{"formula": "orthorhombic PbK2O3", "sg": "Cmc21", "xc": "DFT (r2SCAN)", "ion-clamped dielectric constant": 3.43, "min ω_opt(Γ) [cm-1]": 77, "highest phonon frequency at Γ with the non-analytical term correction [cm-1]": 617, "average polar-mode frequency ⟨ω⟩ [cm-1]": 178}
{"formula": "orthorhombic Bi2AlNa3", "sg": "Ibam", "xc": "HSE06 with spin-orbit coupling", "difference between the direct and fundamental band gaps (HSE06+SOC) [eV]": 0.00, "decrease in the HSE06 bandgap on including SOC [eV]": 0.54}
{"formula": "orthorhombic CoHo2Ge6", "sg": "Amm2", "xc": "DFT (PBEsol)", "average linear CTE at 300 K from full quasi-harmonic PBEsol calculations [×10⁻⁶ K⁻¹]": 13.5, "degree of cancellation of the positive part of the thermal expansion by negative-γ phonon modes at 300 K with the PBEsol functional [%]": 0.0}
{"formula": "tetragonal Ir2ThSi2", "sg": "P4/nmm", "xc": "r²SCAN, from the Fermi surface", "mean plasma frequency [eV]": 3.52}
{"formula": "tetragonal In2PdNa", "sg": "P4/mmm", "xc": "DFT (r2SCAN)", "formation energy per atom [eV per atom]": -0.37}
{"formula": "BaSrNF", "sg": "R3m", "xc": "DFT (r2SCAN)", "formation energy per atom [eV per atom]": -2.01}
{"formula": "hexagonal Nb3Ga3Si2O13", "sg": "P-62m", "xc": "r²SCAN with independent particles and HSE06's gap, where absorption reaches 1 per μm", "remark": "0.57 eV above the gap", "E(α = 1 μm⁻¹) [eV]": 2.71}
{"formula": "rhombohedral BiTlTe2", "sg": "R-3m", "xc": "DFT (r2SCAN)", "formation energy per atom [eV per atom]": -0.36}